vdW-DF-cx run on antifluorite Mg2C, +3% biaxial strain parallel to (001) finished: energy relative to the unstrained cell = 19.70 meV/atom, mean in-plane stress, positive in tension = 6.988 GPa
GGA-PBEsol run on orthorhombic TiV2TaC4 (Pmm2) finished: bulk modulus = 312 GPa